Calculated properties

3R-silver indium oxide, Fe-for-In substitution (Fe_In), 1 in 7 / DFT (LDA) (remark: doubtful: it includes the strain energy of another functional's geometry) / substitutional energy: 1.55 eV
Sr3NBi in Pm-3m, As-for-N substitution (As_N), 1 in 7 / PBEsol+D3 (remark: doubtful: it includes the strain energy of another functional's geometry) / substitutional energy: 1.32 eV